First-principles data

NH2-covered Si-terminated CoSi2(111), surface cell area 1.12 nm² by r2SCAN+rVV10//rev-vdW-DF2 (remark: not checked against measurements; the surface itself rearranges; at best metastable in rev-vdW-DF2) -> E_form per adsorbate (mean, 13.5 nm⁻², reference states NH3(g), H2(g)) -0.37 eV
an adlayer of atomic O on W(110), 1.14 nm² cell by RPBE//rev-vdW-DF2 -> E_form per adsorbate (mean, 0.9 nm⁻², O2(g) reference) -3.80 eV, E_form per adsorbate (mean, 2.6 nm⁻², O2(g) reference) -3.84 eV, E_form per adsorbate (mean, 5.3 nm⁻², O2(g) reference) -3.83 eV, E_form per adsorbate (mean, 7.9 nm⁻², O2(g) reference) -3.77 eV, E_form per adsorbate (mean, 10.5 nm⁻², O2(g) reference) -3.71 eV, E_form per adsorbate (mean, 14.1 nm⁻², O2(g) reference) -3.56 eV
an adlayer of SiH3 on Si-terminated hexagonal MoSi2(10-11), 1.07 nm² cell by r2SCAN+rVV10//rev-vdW-DF2 (remark: not checked against measurements; the surface itself rearranges; at best metastable in rev-vdW-DF2) -> E_form per adsorbate (mean, 7.5 nm⁻², reference states SiH4(g), H2(g)) -0.35 eV, E_form per adsorbate (mean, 8.4 nm⁻², reference states SiH4(g), H2(g)) -0.31 eV
an adlayer of atomic I on Si-terminated NbSi2(10-12), 1.53 nm² cell by optB88-vdW//rev-vdW-DF2 (remark: not checked against measurements; the surface itself rearranges; at best metastable in rev-vdW-DF2) -> E_form per adsorbate (mean, 8.5 nm⁻², I2(g) reference) -1.06 eV
an adlayer of atomic Si on Cu(111), 0.9 nm² cell by optB88-vdW//rev-vdW-DF2 (remark: at best metastable in rev-vdW-DF2) -> E_form per adsorbate (mean, 15.5 nm⁻², reference states SiH4(g), H2(g)) -0.12 eV, E_form per adsorbate (mean, 16.6 nm⁻², reference states SiH4(g), H2(g)) -0.02 eV, E_form per adsorbate (mean, 17.7 nm⁻², reference states SiH4(g), H2(g)) 0.12 eV
atomic N overlayer on the Al-terminated γ-TiAl(110) surface, surface cell area 1.37 nm² by rev-vdW-DF2 (remark: not checked against measurements; lies above a mixture of thinner and denser layers in rev-vdW-DF2) -> E_form per adsorbate (mean, 4.4 nm⁻², N2(g) reference) -1.80 eV
an adlayer of atomic Cl on Mo(110), 1.12 nm² cell by r2SCAN+rVV10//rev-vdW-DF2 -> E_form per adsorbate (mean, 0.9 nm⁻², Cl2(g) reference) -3.26 eV, E_form per adsorbate (mean, 3.6 nm⁻², Cl2(g) reference) -3.31 eV, E_form per adsorbate (mean, 5.3 nm⁻², Cl2(g) reference) -3.27 eV, E_form per adsorbate (mean, 7.1 nm⁻², Cl2(g) reference) -3.15 eV, E_form per adsorbate (mean, 8.0 nm⁻², Cl2(g) reference) -3.08 eV, E_form per adsorbate (mean, 8.9 nm⁻², Cl2(g) reference) -2.99 eV
I(ads) layer on Ni/Si-terminated NiSi(010) (unit cell with b < a < c), surface cell area 1.16 nm² by r2SCAN+rVV10//rev-vdW-DF2 (remark: not checked against measurements) -> E_form per adsorbate (mean, 0.9 nm⁻², I2(g) reference) -1.77 eV, E_form per adsorbate (mean, 1.7 nm⁻², I2(g) reference) -1.74 eV, E_form per adsorbate (mean, 2.6 nm⁻², I2(g) reference) -1.77 eV, E_form per adsorbate (mean, 3.5 nm⁻², I2(g) reference) -1.76 eV, E_form per adsorbate (mean, 4.3 nm⁻², I2(g) reference) -1.76 eV, E_form per adsorbate (mean, 5.2 nm⁻², I2(g) reference) -1.72 eV